First-principles data

r2SCAN + one-dimensional multiphonon theory with HSE06 coupling predicts that Ge on Si's site next to a vacancy of C in 4H-SiC (P63mc) (on the hexagonal site of Si and the quasi-cubic site of C, net spin 1 μB at charge -1 and 0 μB at charge -2) (remark: depends on where the coupling is taken; such values missed their lab check badly, and real capture can be far faster) has a direct multiphonon capture cross-section at 300 K (electron capture at charge -1) of 5.6e-20 cm². r2SCAN + one-dimensional multiphonon theory with HSE06 coupling gives the Ge(Ga)-V(Ga) complex in wurtzite GaN (#186) (spin-polarized, total moment 1 μB at charge state -1 and 0 μB at charge state -2) (remark: from an extrapolated curve; other routes probably dominate; such values missed their lab check badly, and real capture can be far faster) a direct multiphonon capture cross-section at 300 K (hole capture at charge -2) of 1.9e-20 cm².